DFT results

- orthorhombic ordered Ge₀.₂₅Si₀.₇₅ (100) surface (Pmn2₁, #31), film thickness: 3.9 Å, termination: H: HSE06@PBE theoretical smallest direct gap 4.037 eV
- trigonal In₂AlAs₃ (11-20) surface (P3m1, #156), 6.3 Å thick film: HSE06@PBE theoretical smallest direct gap 1.288 eV
- cubic LuNiZnIn (F-43m, #216), Zn-site Ga (GaZn), 1/8 substitution: PBEsol density of states within about 0.4 eV of the Fermi level 0.408 states/eV per atom
- cubic TiV₃Co₈Sn₄ (Pm-3m, #221): PBEsol density 9.032 g/cm³, mean distance to the nearest neighbour 2.572 Å, lattice constant a 5.952 Å, mean distance from V to its 8 nearest neighbours 2.574 Å, mean distance from Ti to its 8 nearest neighbours 2.588 Å
- tetragonal PdAu₂ (I4/mmm, #139): LDA energy of formation -0.07 eV per atom
- trigonal BiAlS₃ (P3m1, #156): MACE-MPA-0+D3(BJ) (machine-learned potential) volume 23.6 Å³ per atom
- hexagonal IrCuAl₂ (P6₃mc, #186): PBE (remark: doubtful: it includes the strain energy of another functional's geometry) energy of formation -0.50 eV per atom
- orthorhombic MoVTe₄ (Pmma, #51): LDA (remark: doubtful) density of states within about 0.4 eV of the Fermi level 0.541 states/eV per atom
- triclinic In₆AlPAs₆ (P1, #1), neutral P self-interstitial (Pᵢ), periodic cell with 28 atoms: r2SCAN net spin moment of the cell 1 μB, largest spin moment on one atom 0.300 μB
- orthorhombic Ga₃Al₂As₄Sb (Imm2, #44): r2SCAN (remark: doubtful: it includes the strain energy of another functional's geometry) energy of formation -0.44 eV per atom
- PbFCl-type YOCl (100) surface, 9.8 Å thick film: LDA electron affinity 1.70 eV
- monoclinic Sn₃Ge₂SiN₈ (Pm, #6), Sn-site Bi (BiSn) (site 3 of 3), 1/9 substitution: PET-OMat-S (machine-learned potential) substitution energy 2.61 eV
- TiZrPTe2 (R3m), sheet, 1 layer: PBE+D2 work function 4.96 eV
- thortveitite-type In₂Ge₂O₇ (110) surface, 10.5 Å thick film: PBEsol electron affinity 5.81 eV
- rhombohedral InGa₃AlP₅ (11-20) surface (R3m, #160), 3.9 Å thick film: PET-OMAD-S (machine-learned potential) surface energy 0.70 J/m²
- NbS₂, two-dimensional structure: PBEsol (remark: doubtful: the average over energy may be far from the value at the Fermi level itself, and can even change the other way) density of states within about 0.4 eV of the Fermi level 0.661 states/eV per atom
- tetragonal SnO, two-dimensional structure, 4 layers thick: rev-vdW-DF2 cleavage energy 0.42 J/m²
- trigonal WMoS₂Se₂ (P3m1, #156): PBE+D3(BJ) lattice constant a 3.213 Å, lattice constant c 12.44 Å
- ferroelectric LiNbO₃ (11-20) surface (R3c, #161), 7.7 Å thick film: PBE0@PBE ionization potential 8.71 eV
- half-Heusler MgAuSn, neutral missing Mg atom (VMg), periodic cell with 24 atoms: r²SCAN+rVV10 (remark: doubtful) density of states within about 0.4 eV of the Fermi level 0.361 states/eV per atom
- monoclinic HfSe₂ (001) surface (P2₁/c, #14), 9.9 Å thick film: PBEsol (remark: doubtful: it includes the strain energy of another functional's geometry) surface energy 0.69 J/m²
- WSSe, neutral missing S atom (VS) in a sheet, periodic cell with 36 atoms: PBE (remark: doubtful) electron affinity 4.48 eV
- thiogallate-type CdAl₂S₄, Cd-site In (InCd), 1/5 substitution: PBE net spin moment of the cell 0.926 μB, largest spin moment on one atom 0.317 μB
- quartz (SiO₂) (P3₂21, #154), (0001) facet, 5.5 Å thick film: PBE electron affinity 4.82 eV [measured: SiO2 (phase not stated): electron affinity 0.9 eV]
- orthorhombic PtSi (Pnma), (010) surface, 5.4 Å film: PBE work function 4.88 eV [measured: PtSi (Pnma): work function 5.4 eV (approximate mid-value of reported values)]
- tetragonal MoCrAl (110) surface (I4mm, #107), 6.5 Å thick film: PBE (remark: doubtful) work function 4.88 eV
- Fe2Pt8CoNi5 (I-42m): SevenNet-l3i5 (machine-learned potential) highest zone-centre vibration of the computed cell 251.1 cm⁻¹, energy of mixing from FePt4Ni3 and FePt4Co3 in the P-4m2 structure -11.99 meV/atom
- trigonal ordered Mg₀.₅Zn₀.₅O (11-20) surface (P3m1, #156), 4.9 Å thick film: PBE electron affinity 3.51 eV
- Ti2PtPdSi2 (Pmn21), (100) surface, 3.8 Å film: r2SCAN mean distance to the nearest neighbour 2.495 Å, distance between the film's outermost nuclei 2.739 Å, shortest distance between two atoms 2.425 Å
- Zn2HfSnO6 (R3), Cd substituting for Zn (site 1 of 2), 1 in 8: PBE (remark: doubtful) lattice constant c 14.40 Å
- monoclinic In₄P₂AsSb (010) surface (Cm, #8), 10.9 Å thick film: r2SCAN (remark: doubtful: it includes the strain energy of another functional's geometry) surface energy 0.56 J/m²
- trigonal Hg₃Mg₃SeS₅ (P31m, #157): LDA mean electron mass 0.07 electron masses